- RhSn₄ (I4₁/acd, No. 142), DFT-r2SCAN optimised crystal structure: GGA-PBEsol ballistic conductance per area (across the (001) plane) 0.318 ×10¹⁵ S/m², ballistic conductance per area (across the (100) plane) 0.348 ×10¹⁵ S/m², ballistic conductance per area (across the (110) plane) 0.361 ×10¹⁵ S/m², ballistic conductance per area (across the (101) plane) 0.355 ×10¹⁵ S/m², ballistic conductance per area (across the (111) plane) 0.364 ×10¹⁵ S/m²
- dissociative electron attachment to gas-phase MoO₂Br yielding MoO₂⁻ + Br: CCSD(T)//ωB97X-D3(BJ) (remark: not checked against measurements; some of this molecule's thresholds have a large triples correction) thermochemical threshold energy at 0 K 1.91 eV
- diamond cubic elemental silicon (Fd3̄m, No. 227), B-vacancy complex (B_{Si}–V_{Si}), charge 0, spin 1/2, about Cs symmetry, nucleus: B with 3 Si at 2.03 to 2.04 Å, part of the defect, 4.37 Å from the atom with the most spin: HSE (remark: in a test radical the isotropic part was over 25% off the all-electron value) principal ¹¹B hyperfine value (smallest in size) 0.10 MHz, principal ¹¹B hyperfine value (middle in size) 0.26 MHz, principal ¹¹B hyperfine value (largest in size) 1.89 MHz, core-polarization part of the isotropic ¹¹B hyperfine coupling -0.36 MHz
- single gas-phase pair of neutral As and Hf atoms, lowest state found, E_int/Vnn, with Vnn the nuclear repulsion energy: scalar-relativistic r2SCAN (remark: not checked against measurements; lacks spin-orbit coupling, which matters here) screening function (1 Å apart) 0.00534, screening function (1.1 Å apart) 0.00371, screening function (1.2 Å apart) 0.00258, screening function (1.3 Å apart) 0.00180, screening function (1.4 Å apart) 0.00124, screening function (1.5 Å apart) 0.000825
- niobium disilicide (P6₂22, No. 180), substitutional C on the Si site: r2SCAN + defect scattering theory (remark: not checked against measurements) residual resistivity in the dilute limit (averaged over directions) 15.2 μΩ cm per at.%, residual resistivity in the dilute limit (along a) 18.1 μΩ cm per at.%, residual resistivity in the dilute limit (along c) 9.51 μΩ cm per at.%
- reaction TiI4* + Si* → TiI3* + SiI* on Si-terminated C54-TiSi2(111): RPBE//rev-vdW-DF2 (remark: the surface itself rearranges) activation barrier from the separately adsorbed reactants 0.35 eV
- β-trisilicon tetranitride, substitutional Ta on the Si site: r2SCAN with HSE06 band edges (remark: spin-orbit coupling matters here, and is left out; less sure for a partly filled d or f shell; the host's gap may be too narrow; this method missed its lab check) transition level above valence band (+1/0) 3.19 eV, transition level below conduction band (+1/0) 2.58 eV, transition level above valence band (0/-1) 4.37 eV, transition level below conduction band (0/-1) 1.40 eV
- a-HfO₂ with an OH site density of 6.7 sites/nm², reaction O-H* + Hf(MeCp)2Me2 → O-Hf(MeCp)Me2* + MeCpH (Hf(MeCp)2Me2 = dimethylbis(methylcyclopentadienyl)hafnium) at a full inhibitor layer of bis(dimethylamino)dimethylsilane (bound by SiMe2(NMe2)2 + H* → SiC4H12N* + C2H7N; 1.7 per nm²), less one molecule per cell,, 10 Pa gas pressure, 1.19 nm² cell: transition-state theory on HSE06-D3(BJ)//r2SCAN+rVV10 (remark: not checked against measurements; a surface atom is drawn up, over an unknown barrier; an unconfirmed saddle; one patch of a glass that a learned potential made; with estimated vibrations) log10 of the net rate per site in s⁻¹, ignoring competing reactions (150 °C) -17.8, log10 of the net rate per site in s⁻¹, ignoring competing reactions (250 °C) -12.4, log10 of the net rate per site in s⁻¹, ignoring competing reactions (350 °C) -10.5
- gaseous Me-amd⁺, singlet, rearranged, cation of: the neutral radical of the N,N'-dimethylacetamidinato ligand: PBE0-D3(BJ)//ωB97X-D3(BJ) electronic energy of the triplet relative to the singlet 0.30 eV
- tantalum metal (Im3̄m, No. 229), Co impurity: optB86b-vdW on r2SCAN geometries (remark: the same calculation in r2SCAN missed its lab check) equilibrium activation energy of diffusion as an interstitial, from its most stable site 2.53 eV
- reaction [CoCl2]2(g) + 2 SiH2Cl2(g) → Co2Si(s) + SiCl4(g) + 4 HCl(g): ωB97M-V with measured sublimation enthalpies and rev-vdW-DF2's formation energy of the solid (remark: this method missed its lab check) reaction enthalpy at 298 K -2.05 eV
- (101) surface of α-cristobalite SiO₂ with 4.9 Q³ silanols/nm², band of the O-H stretch of hydrogen-bonded OH bonded to Si (the 3rd highest in wavenumber of 3 such; one mode per cell) at the reacting site after the step O-H* + Si(nPr)(OMe)3 → O-Si(nPr)(OMe)2* + MeOH, 1.6 nm² per periodic cell: GGA-PBEsol (remark: not checked against measurements; the product may have lower forms) infrared intensity (per cell, field normal to the surface) 320 km/mol
- Ruddlesden-Popper Sr5Ti4O13, (001) film at +0.5% biaxial strain, space group Cc, the ideal Ruddlesden-Popper cell's axes a ≤ b: GGA-PBEsol (remark: not checked against measurements) lattice constant a 3.905 Å, lattice constant b 3.905 Å, lattice constant c 35.690 Å, volume per formula unit 272.15 Å³, mean bond angle at the anions that join octahedra 174.4 degrees
- antipolar o-Hf₀.₅Zr₀.₅O₂ (Pbca) with 6.25% La cation substitution compensated by 1.56% vacancies on the O sublattice, εxx = εyy = +2% referred to the polar phase's (001) plane, this phase's own lowest-energy orientation, one SQS realization, Hf₁₅Zr₁₅La₂O₆₃: GGA-PBEsol (remark: not checked against measurements) calculated band gap (counting any defect levels) 3.66 eV
- gaseous Mg(O2CH), name: (formato)magnesium: PBE0-D3(BJ)//ωB97X-D3(BJ) (remark: not checked against measurements) vertical ionization energy 7.21 eV, adiabatic ionization energy 7.08 eV, vertical electron affinity 0.82 eV, adiabatic electron affinity 0.99 eV, anion vertical detachment energy 1.16 eV
- 12-cation-layer α-Al₂O₃(101̄0) slab (corundum, R3̄c) in vacuum, 3 adsorbed HCl per face per 62 Å² surface unit cell, indices based on a 4.8 × 4.8 × 13.0 Å unit cell: r2SCAN+rVV10 (remark: not checked against measurements) surface energy (mean of both faces, relative to the crystal and free HCl at 0 K) 0.95 J/m2, energy relative to the bulk α (corundum, R-3c) phase and free HCl at 0 K 152.0 meV per cation, energy change from the bare film (per HCl taken up, negative if favorable) -2.191 eV
- clean (110) surface of molybdenum, surface Mo atom (bonded to H and 10 Mo, and to S of the adsorbate; 0.1 Å above the adsorbate-free surface's top heavy atom) beside the adsorbed product of the step EtSH → SEt* + H* (EtSH dissociates at a bond to H), surface concentration Γ = 0.89 nm⁻²: r2SCAN ΔSCF on r2SCAN+rVV10 geometries (remark: its lab check passed, but had no case like this; the product may have lower forms) core-level Mo 3d5/2 binding energy (from the Fermi level, calibrated to one measured line) 227.82 eV, core-level Mo 3d5/2 binding-energy shift (relative to the substrate's own line) -0.07 eV, initial-state part of the Mo 3d5/2 shift (relative to the substrate's own line) 0.00 eV, final-state (screening) part of the Mo 3d5/2 shift (relative to the substrate's own line) -0.07 eV
- the gas-phase dissociative electron attachment e⁻ + AlH2Me → AlHMe + H⁻: CCSD(T)//ωB97X-D3(BJ) (remark: not checked against measurements) thermochemical threshold energy at 0 K 2.90 eV
- gaseous Si(SiH3)F, name: fluoro(silyl)silicon: r2SCAN-D4//ωB97X-D3(BJ) adiabatic ionization energy 8.06 eV
- side-chain bond scission in cyclo[C(C(CH)(CH₃))CHCHC(CH₂)CHCH]* to form cyclo[C(C(C)(CH₃))CHCHC(CH₂)CHCH]* and H* on Ru(101̄1): optB88-vdW//rev-vdW-DF2 (remark: the same calculation in rev-vdW-DF2 missed its lab check) activation barrier from the adsorbed reactant 0.46 eV
- gaseous Fe(dmbd), name: (2,3-dimethylbutadiene)iron: B2GP-PLYP-D3(BJ)//ωB97X-D3(BJ) (remark: not checked against measurements; spin-contaminated) adiabatic ionization energy 6.13 eV
- the gas-phase dissociative electron attachment e⁻ + AuCl(CO) → AuCl⁻ + CO: B2GP-PLYP-D3(BJ)//ωB97X-D3(BJ) (remark: not checked against measurements) thermochemical threshold energy at 0 K 0.30 eV
- dipolar dissociation (DD) channel e⁻ + MgCl(NH₂) → [NH₂]⁻ + [MgCl]⁺ + e⁻ (gas phase): r2SCAN-D4//ωB97X-D3(BJ) (remark: not checked against measurements) thermochemical threshold energy at 0 K 10.56 eV
- bare cobalt(0001), reaction C6H17N2Si* + H2 → SiMe2(NMe2)2 + H* at a full inhibitor layer of bis(dimethylamino)dimethylsilane (bound by SiMe2(NMe2)2 → SiC6H17N2* + ½ H2; 0.7 per nm²), in-plane cell area 1.47 nm²: RPBE//r2SCAN+rVV10 (remark: r2SCAN+rVV10 missed its lab check on layers' densities and losses; a higher saddle may lie on the way) transition-state energy (relative to the separated reactants) 0.24 eV
- wurtzite AlN with substitutional Mg (2.08% of cations) and substitutional O (2.08% of anions), zero pressure, single Al₄₇MgN₄₇O SQS realization, uniform (no nucleation or domain walls) switching through the layered hexagonal structure: r2SCAN+rVV10 (remark: this method missed its lab check; real films switch at far lower fields) intrinsic coercive field from the path's steepest slope (forward) 30.6 MV/cm, intrinsic coercive field from the path's steepest slope (backward) 30.5 MV/cm
- polar orthorhombic Hf₀.₅Zr₀.₅O₂ (space group 29) with a cation-site Ti fraction of 6.25%, (111) film, εxx = εyy = -1%, single SQS cell (Hf₁₅Zr₁₅Ti₂O₆₄): HSE06 on r2SCAN+rVV10 geometries (remark: not checked against measurements) calculated band gap (counting any defect levels) 4.72 eV
- 2H-aluminium nitride, antisite Al on the N sublattice, charge +1, spin 3/2, about C3v symmetry, nucleus: Al with 4 N at 1.88 to 2.12 Å and 4 Al at 2.39 to 2.61 Å, 2.39 Å from the atom with the most spin: HSE (remark: the isotropic part lacks core polarization) isotropic ²⁷Al hyperfine coupling a 6.72 MHz, axial ²⁷Al hyperfine coupling b (A∥ = a + 2b) 5.97 MHz
- amorphous InGaZnO4 with 6.9 OH per nm², surface O atom (bonded to In, and to Ta of the adsorbate; accepting an H bond from O; 0.1 Å above the adsorbate-free surface's top heavy atom) beside intact adsorbed TaCl5, coverage 0.86 per nm²: PBEsol ΔSCF on r2SCAN+rVV10 geometries (remark: its lab check passed, but had no case like this; one small patch, and a learned potential made the glass; the surface is metastable, as it has a lower form; at best metastable, as a reacted form is lower; a bond of the surface opens) core-level O 1s binding energy (from the vacuum level of the adsorbate-free surface, calibrated to one measured line) 535.26 eV, core-level O 1s binding-energy shift (relative to the substrate's own line) 0.61 eV
- α-quartz germanium oxide, H–H defect pair (Hᵢ–Hᵢ), most favourable atomic arrangement for each defect charge: r²SCAN (remark: not checked against measurements) lowest principal value of the elastic dipole (positive if it expands the crystal) (charge 0) 3.4 eV, middle principal value of the elastic dipole (positive if it expands the crystal) (charge 0) 3.5 eV, highest principal value of the elastic dipole (positive if it expands the crystal) (charge 0) 5.6 eV
- zinc-blende SiC (3C, F-43m) with 3.7% P substitution on the C sublattice (1.8×10²¹ dopants/cm³), periodic neutral impurities, r2SCAN lattice of the undoped host, spin-orbit coupling neglected: LAK on r2SCAN geometries (remark: not checked against measurements) Fermi level above the conduction band edge 0.673 eV
- amorphous In-Zn-O with In:Zn = 1:2, H atom (neighbours Zn at 1.71 Å (which has 4 O), Zn at 1.85 Å (3 O), In at 1.96 Å (4 O); nearest O at 2.42 and 2.52 Å) at an O vacancy holding two H (charge +1; as two H on metals; the missing O was bonded to 1 In and 3 Zn; nearest metals Zn at 1.7 Å, In at 1.9 Å, Zn at 2.2 Å, Zn at 2.7 Å and In at 3.2 Å): LAK on r2SCAN geometries (remark: a learned potential made the glass; this form is never the stable one in HSE06) isotropic ¹H hyperfine coupling 370 MHz, principal ¹H hyperfine value (smallest in size) 368 MHz, principal ¹H hyperfine value (middle in size) 369 MHz, principal ¹H hyperfine value (largest in size) 371 MHz
- the gas-phase dissociative ionization e⁻ + RuF4 → RuF3⁺ + F + 2 e⁻: ωB97M-V//ωB97X-D3(BJ) (remark: not checked against measurements; a ground state's spin is unsure) thermochemical threshold energy at 0 K 13.99 eV